First-principles data

At the GGA-PBEsol level, orthorhombic B$_{2}$CoFe(010) surface [Pmc2$_{1}$] (thickness t = 11.7 Å) shows an average nearest-neighbor distance ⟨d$_{NN}$⟩ of 1.925 Å, a distance between the top and bottom atomic planes of the slab of 10.65 Å and a separation of the closest pair of atoms of 1.708 Å.
According to GGA-PBE, the (11-20) surface of Cs2PtC2 [P-3m1] (8.6 Å film) has an electron affinity of 1.6 eV.
At the optB88-vdW level, the (11-20) surface of AlB2-type YB2 [P6/mmm] (8.2 Å film) (remark: doubtful: it includes the strain energy of another functional's geometry) shows a γ$_{surf}$ of 2.2 J/m^2.
At the r²SCAN level, orthorhombic O$_{5}$TiW(100) surface [Pmn2$_{1}$] (thickness t = 5.7 Å) shows an E$_{vac}$ − E$_{VBM}$ of 7.4 eV.
At the r²SCAN level, monoclinic PdSeTe(010) surface [P2$_{1}$/c] (thickness t = 12.8 Å) shows an electronic density of states near the Fermi level (within about 0.2 eV) of 0.595 states/eV per atom.
According to LDA, the (11-20) surface of Sr2N [R-3m] (9.5 Å film) (remark: doubtful: it includes the strain energy of another functional's geometry) has a γ$_{surf}$ of 0.7 J/m^2.
At the PBE+D3 level, tetragonal CO$_{4}$Sn(100) surface [I$\bar{4}$] (thickness t = 9.7 Å) shows a theoretical bandgap of 2.0 eV.
At the GGA-PBE level, a neutral vacancy on the carbon sublattice (4-fold site) in hexagonal C$_{2}$SiW [P6$_{3}$mc] (32-atom simulation cell) shows an electronic density of states near the Fermi level (within about 0.4 eV) of 0.409 states/eV per atom.
According to LDA, monoclinic ordered In$_{0.25}$Ga$_{0.75}$As$_{0.25}$P$_{0.25}$Sb$_{0.5}$(010) surface [Cm] (thickness t = 10.5 Å) has an electron affinity of 4.2 eV.
According to GGA-PBE, an arsenic dopant on a phosphorus site in beta-trilithium phosphate [Pmn2$_{1}$] (1 out of 4) has a substitution energy of 4.0 eV.
According to GGA-PBE, orthorhombic ordered Zr$_{0.5}$Ti$_{0.5}$Si(100) surface [Pmn2$_{1}$] (thickness t = 5.6 Å) has a theoretical bandgap of 0.0 eV.
At the r²SCAN+rVV10 level, a free-standing 2D crystal of alpha-molybdenum(VI) oxide [Pnma] (1 ML) shows an average nearest-neighbor distance ⟨d$_{NN}$⟩ of 1.758 Å, a vertical distance between the top and bottom atoms of 6.283 Å, a lattice parameter along the a axis of 3.669 Å and a lattice parameter b of 3.873 Å.
At the LDA level, Ta substituting for Zr in HfZrN [Pmn21] (1 in 8) shows an electronic density of states near the Fermi level (within about 0.4 eV) of 0.472 states/eV per atom.
At the PET-MAD-S 1.6 (machine-learned potential) level, a neutral Mg vacancy in Mg2CdZnO4 [P4/mmm] (32-atom cell, from the pure elements) shows an E$_{f}$ of 6.4 eV.
According to r²SCAN, neutral hydrogen at an interstitial site in tetragonal AlCu [P4/mmm] (32-atom simulation cell) has an electronic density of states near the Fermi level (within about 0.4 eV) of 0.280 states/eV per atom.
At the HSE06@PBE level, rhombohedral Ca$_{2}$IN(11$\bar{2}$0) surface [R$\bar{3}$m] (thickness t = 3.8 Å) shows a theoretical minimum direct energy gap of 2.270 eV.
According to HSE, rhombohedral AlN$_{2}$Y(11$\bar{2}$0) surface [R$\bar{3}$m] (thickness t = 6.4 Å) has a theoretical bandgap of 2.3 eV.
According to GGA-PBE, the (100) surface of SrSc2HfGe2 [I4mm] (6.3 Å film) has an average nearest-neighbor distance ⟨d$_{NN}$⟩ of 2.877 Å, a distance between the top and bottom atomic planes of the slab of 5.038 Å and a separation of the closest pair of atoms of 2.760 Å.
According to GGA-PBE, the (0001) surface of gray antimony (Sb) (thickness t = 7.4 Å) has a work function of 4.3 eV. When Sb (rhombohedral, R-3m) is measured, the work function is 4.55 eV.
At the GGA-PBE level, WO3 [P4/nmm] shows a lattice parameter along the a axis of 5.366 Å, a lattice constant c of 3.984 Å, a density of 6.712 g/cm^3, an average nearest-neighbor distance ⟨d$_{NN}$⟩ of 1.841 Å and a mean nearest-neighbour (NN) distance of tungsten for a coordination number of 5 of 1.885 Å. Measurements on it find a = 5.25, c = 3.915 Å (tetragonal, above 700 °C). Measurements on WO3 (P21/c) find a density of 7.16 g/cm³.
According to r²SCAN, neutral boron at an interstitial site in rhombohedral CHfNNb [R3m] (28-atom simulation cell) has a largest displacement magnitude among host-lattice atoms of 0.534 Å.
According to GGA-PBEsol, rhombohedral O$_{2}$PbSn(11$\bar{2}$0) surface [R3m] (thickness t = 3.8 Å) has an E$_{vac}$ − E$_{VBM}$ of 4.6 eV.
At the GGA-PBE level, trigonal In$_{3}$Ni$_{2}$(0001) surface [P$\bar{3}$m1] (thickness t = 10.7 Å) shows a γ$_{surf}$ of 1.0 J/m^2.
At the r²SCAN level, orthorhombic ordered Sc$_{0.5}$In$_{0.25}$Al$_{0.25}$N [Pmm2] shows a theoretical widest DOS gap near the Fermi level E$_{F}$ of 1.611 eV and a theoretical energy gap between occupied and unoccupied states of 1.611 eV.